interstitial F at the coincidence interface of NiAl(110) with N-terminated wurtzite AlN(000-1), one solute atom per 0.93 nm², matched at 8:11 surface cells, rotated by 12.4°, AlN strained by 3.7% and -2.7%; DFT (r2SCAN) (remark: not checked against measurements; an idealized interface, with no sites tried inside the AlN); ground-state-site segregation energy from an interstitial site in bulk NiAl (negative if energetically favourable) -3.78 eV